Calculated properties

AgBi₂SbTe₄ (I4/mmm, tetragonal)
functional: HSE06 hybrid DFT
remark: doubtful: the cell and its end members may not have kept one structure
mixing energy relative to AgSb₃Te₄ and AgBi₃Te₄ in the I4/mmm structure: 6.298 meV atom⁻¹